Task: estimate the r²SCAN result for Ca2Fe2N3 [C2/m] (remark: without scattering by spins).
Answer: b-axis κ_l at room temperature obtained by solving the BTE with the r²SCAN functional 7.02 W/mK and average lattice thermal conductivity κ_L at room temperature without isotope scattering (Boltzmann transport equation, r2SCAN) 7.88 W/mK